Computed values

optB88-vdW//rev-vdW-DF2 predicts that the reaction cyclo[C(C(CH3)2)CHCHC(CH3)CHCH]* → cyclo[C(C(CH2)(CH3))CHCHC(CH3)CHCH]* + H* on Ru(10-11) (remark: the same calculation in rev-vdW-DF2 missed its lab check) has a barrier height from the adsorbed reactant to the transition state of 0.37 eV.

RPBE//rev-vdW-DF2 predicts that the surface reaction CHCHCHCHCCC_ads → CCHCHCHCCC_ads + H_ads on single-crystal Mo(110) has a barrier height from the adsorbed reactant to the transition state of 0.44 eV.

rev-vdW-DF2 predicts that AlH2(CH3)(ads) → AlH(CH3)(ads) + H(ads) on Al-terminated RuAl(100) (remark: this method missed its lab check; the saddle has no imaginary mode on a rigid slab) has a barrier height from the adsorbed reactant to the transition state of 1.15 eV and a transition-state energy relative to the gas-phase reactant of -1.27 eV.

rev-vdW-DF2 predicts that the reaction TiHCl* → TiH* + Cl* on N/Ti-terminated TiN(100) (remark: this method missed its lab check) has a barrier height from the adsorbed reactant to the transition state of 1.57 eV.